PBEsol on HSE06 geometries run on wurtzite GaN (P6_3mc, #186), (Mn_Ga + V_N) complex, charge +1, spin 2, about Cs symmetry, nucleus: Mn with 3 N at 1.92 to 1.93 Å, part of the defect and with the most spin (remark: transition-metal guests' couplings missed their lab check; the orbital term is left out, and may be large) finished: isotropic ⁵⁵Mn hyperfine coupling a = -18.0 MHz, axial ⁵⁵Mn hyperfine coupling b (A∥ = a + 2b) = 17.8 MHz